DFT results

## FrCrP2S7 (C2)
r²SCAN+rVV10 shifted to the HSE06 gap results
onset of direct absorption at 1 per μm: 3.16 eV
calculated onset above band gap: 0.06 eV
onset of direct absorption at 10 per μm: 3.75 eV
direct absorption at 589 nm: 0.00 per μm
efficiency of an ideal solar cell 0.5 μm thick by direct absorption: 2.9 %

## Zr(SeO3)2 (P-3m1)
HSE06 results
calculated least direct gap: 5.57 eV
calculated band gap with spin-orbit coupling: 5.34 eV

## C18H28CoN14O2S2 (P-1)
r²SCAN+rVV10 results
field gradient Vzz (Co): 12.1 ×10²¹ V/m²
field gradient's asymmetry (Co): 0.13
quadrupole coupling size (Co): 123 MHz
highest NQR line (Co): 26.2 MHz
field gradient Vzz (O): -14.2 ×10²¹ V/m²
field gradient's asymmetry (O): 0.84

## TiVN (P4/nmm)
r2SCAN results
elastic constant (C11): 408 GPa
elastic constant (C12): 165 GPa
elastic constant (C13): 146 GPa
elastic constant (C33): 444 GPa
elastic constant (C44): 136 GPa
elastic constant (C66): 162 GPa

## Pd6Pt3Cu (P2_1/m)
r2SCAN results
states at the Fermi level per eV per atom of its element (Pd 4d): 1.35
states at the Fermi level per eV per atom of its element (Pt 5d): 1.60
states at the Fermi level per eV per atom of its element (Cu 3d): 0.40

## Ti4FeN2 (Cmcm)
r2SCAN results
field gradient Vzz (Fe): 5.15 ×10²¹ V/m²
field gradient's asymmetry (Fe): 0.95
field gradient Vzz (N): -0.25 ×10²¹ V/m²
field gradient's asymmetry (N): 0.11
quadrupole coupling size (N): 0.121 MHz
highest NQR line (N): 0.094 MHz

## PbIn2S4 (Pnma)
r2SCAN results
shear modulus: 28.3 GPa
Young's modulus: 74.0 GPa
Poisson ratio: 0.31
density: 5.93 g/cm³
hydrostatic bulk modulus: 60.1 GPa
universal anisotropy index: 0.40
experiment: PbIn2S4 (monoclinic): density = 5.23 g/cm³ (calculated from X-ray cell)

## AgBi2O4 (P4/ncc)
r2SCAN results
volume: 16.9 Å³ per atom